Within HSE06 hybrid DFT, In₂Rh(10-10) surface (#189) (19.2-Å-thick slab) is found to have a density of states within about 0.2 eV of the Fermi level of 0.340 states/eV per atom.
Within DFT (PBEsol), the (110) surface of ThPo2Br2 (C2/m) (11.8 Å film) (remark: doubtful) is found to have a density of states within about 0.2 eV of the Fermi level of 0.287 states/eV per atom.
Within rev-vdW-DF2, SnAsSe₃ (#160) is found to have a density of states within about 0.2 eV of the Fermi level of 0.518 states/eV per atom.
The (0001) surface of Ag6Al (R-3) (9.3 Å film) was studied in r2SCAN meta-GGA, where its density of states within about 0.2 eV of the Fermi level equals 0.296 states/eV per atom.
Within optPBE-vdW, Al₅NiPt₂Ru₂(110) surface (#123) (8.6-Å-thick slab) is found to have a density of states within about 0.2 eV of the Fermi level of 0.475 states/eV per atom.
Within DFT-LDA, Pt₂PuSi₂(100) surface (#129) (6.3-Å-thick slab) (remark: not the ground state) is found to have a density of states within about 0.2 eV of the Fermi level of 2.475 states/eV per atom, a spin polarisation near the Fermi level of 75.62 % and a largest spin moment on one atom of 5.147 μB.
Within HSE12s, Zn₄AgLa₅(110) surface (#123) (10.5-Å-thick slab) (remark: doubtful: the cells may differ in a second way, such as a distortion that only some of them made, so their differences needn't come from the stated change) is found to have a density of states within about 0.2 eV of the Fermi level of 0.778 states/eV per atom.
AlIn₂NiIr₂Ti₃(010) surface (#38) (6.3-Å-thick slab) was studied in DFT (PBEsol), where its density of states within about 0.2 eV of the Fermi level equals 1.073 states/eV per atom.
Within r2SCAN+SOC, the (100) surface of MgLaRhSi2 (I-4m2) (6.2 Å film) is found to have a density of states within about 0.2 eV of the Fermi level of 0.574 states/eV per atom.
Within HISS, Ga₂Au₈Sb(110) surface (#12) (11.2-Å-thick slab) (remark: doubtful) is found to have a density of states within about 0.2 eV of the Fermi level of 0.235 states/eV per atom.
Within r2SCAN+D3(BJ)-ATM, Cu₄Y(001) surface (#139) (4.4-Å-thick slab) (remark: doubtful) is found to have a density of states within about 0.2 eV of the Fermi level of 0.598 states/eV per atom.
AlZnNi₄(100) surface (#12) (11.5-Å-thick slab) was studied in HISS, where its density of states within about 0.2 eV of the Fermi level equals 0.409 states/eV per atom.
A thin film exposing the (100) face of CuCaP₂ (≈10-Å-thick layer, indices in the ordered crystal's lattice basis) was studied in r2SCAN meta-GGA (remark: doubtful), where its density of states within about 0.2 eV of the Fermi level equals 0.328 states/eV per atom.
Within r2SCAN meta-GGA, RuNi4Ga5 (P4/mmm) is found to have a density of states within about 0.2 eV of the Fermi level of 0.463 states/eV per atom.
Within DFT-LDA, Ni₂Y₂Te(11-20) surface (#187) (4.0-Å-thick slab) is found to have a density of states within about 0.2 eV of the Fermi level of 0.728 states/eV per atom.
The (100) surface of Sr2IrO3 (Immm) (5.5 Å film) was studied in HSEsol, where its density of states within about 0.2 eV of the Fermi level equals 0.314 states/eV per atom.
CrGe (chromium monogermanide) (#191) was studied in r2SCAN+SOC, where its density of states within about 0.2 eV of the Fermi level equals 0.727 states/eV per atom.
Within DFT (PBEsol), the (110) surface of CaZn (Pm-3m) (10.2 Å film) is found to have a density of states within about 0.2 eV of the Fermi level of 0.833 states/eV per atom.
Zn₃Cu₂Au₄ (#12) was studied in HISS, where its density of states within about 0.2 eV of the Fermi level equals 0.221 states/eV per atom.
The (100) surface of LaCuNiGe2 (P4/nmm) (4.2 Å film) was studied in r2SCAN+rVV10, where its density of states within about 0.2 eV of the Fermi level equals 0.446 states/eV per atom.
Within DFT (PBEsol), SnNiCuAg(100) surface (#40) (8.7-Å-thick slab) is found to have a density of states within about 0.2 eV of the Fermi level of 0.469 states/eV per atom.
Sn₄CoMn (#97) was studied in DFT (PBEsol), where its density of states within about 0.2 eV of the Fermi level equals 0.738 states/eV per atom, its spin polarisation near the Fermi level equals -41.66 % and its largest spin moment on one atom equals 2.308 μB.
Ni₃Pt(11-20) surface (#166) (3.9-Å-thick slab) was studied in DFT (PBEsol), where its density of states within about 0.2 eV of the Fermi level equals 1.812 states/eV per atom, its spin polarisation near the Fermi level equals -71.71 % and its largest spin moment on one atom equals 0.871 μB.
Pd₂Sc₂Ca(100) surface (#127) (11.7-Å-thick slab) was studied in DFT (PBEsol) (remark: doubtful), where its density of states within about 0.2 eV of the Fermi level equals 0.918 states/eV per atom.
Sn₃Ag₈(100) surface (#12) (9.1-Å-thick slab) was studied in r2SCAN meta-GGA (remark: doubtful), where its density of states within about 0.2 eV of the Fermi level equals 0.343 states/eV per atom.
SnCuRhMg (#216) was studied in DFT-LDA, where its density of states within about 0.2 eV of the Fermi level equals 0.413 states/eV per atom and its mean Fermi velocity equals 7.883 10⁵ m/s.
Within HSEsol, the (0001) surface of Rh2In3 (P-3m1) (5.5 Å film) is found to have a density of states within about 0.2 eV of the Fermi level of 0.403 states/eV per atom.
Al₃IrNb₂(10-10) surface (#194) (4.5-Å-thick slab) was studied in r2SCAN+SOC (remark: doubtful), where its density of states within about 0.2 eV of the Fermi level equals 1.026 states/eV per atom.
Within r2SCAN meta-GGA, the (11-20) surface of Y2PdSe (R-3m) (5.9 Å film) is found to have a density of states within about 0.2 eV of the Fermi level of 0.443 states/eV per atom.
Within r2SCAN+SOC, Bi₂AuSb(10-10) surface (#166) (11.2-Å-thick slab) is found to have a density of states within about 0.2 eV of the Fermi level of 0.457 states/eV per atom.
Within DFT (PBEsol), Pd₂B(110) surface (#58) (13.8-Å-thick slab) is found to have a density of states within about 0.2 eV of the Fermi level of 0.295 states/eV per atom.
IrRuMnNb(110) surface (#216) (6.5-Å-thick slab) was studied in vdW-DF, where its density of states within about 0.2 eV of the Fermi level equals 0.770 states/eV per atom, its spin polarisation near the Fermi level equals 26.23 % and its largest spin moment on one atom equals 3.803 μB.